First-principles data

Q: What does HSE06 + one-dimensional multiphonon theory give for substitutional copper on the zirconium site (Cu_Zr) in monoclinic zirconium(IV) oxide [P21/c] (total spin moment of 2 μB in the +1 charge state and 1 μB in the 0 charge state) (remark: the same atoms are lower as another defect; the host also self-traps holes; from an extrapolated curve; such values missed their lab check badly, and real capture can be far faster)?
A: The direct multiphonon hole capture cross-section at 150 K, charge state 0 is 3.8e-15 cm².